DFT results

At the HSE06-D3(BJ)//r²SCAN+rVV10 level, the etch step (*O)2Si(OH)2 + HI(g) → (*O)2SiI(OH) + H2O(g) (HI replacing OH) on OH-terminated α-quartz SiO2(0001) (9.7 geminal silanols/nm²) (in-plane supercell area: 1.44 nm2) (remark: r2SCAN+rVV10 missed its lab check on barriers; a higher saddle may lie on the way; the saddle covers only a later part of the step) shows an intrinsic barrier from the adsorbed state of 1.14 eV, a TS energy relative to separated reactants of 0.85 eV and an overall energy barrier, desorption included (largest energy rise from any state to any later state) of 1.14 eV. At the r²SCAN+rVV10 level, the reaction Si-H* + HfCp2Me2 → Si-Me* + HfH(C5H5)2Me (HfCp2Me2 = bis(cyclopentadienyl)dimethylhafnium) on dimerized Si(100)-(2×1) surface saturated with one H atom per dimer atom (1.18 nm² periodic slab model) (remark: this method missed its lab check on barriers) shows a transition-state energy relative to the adsorbed state of 1.10 eV and a TS energy relative to separated reactants of 0.58 eV.